Computed values

Task: estimate the r2SCAN result for MgTi16Fe15 (No. 225).
Answer: magnetic moment 0.00 μB/atom

Q: What does r2SCAN+U give for BaAg2MnV2O8 (No. 147) (remark: the magnetic order is undecided)?
A: The magnetic moment is 0.36 μB/atom.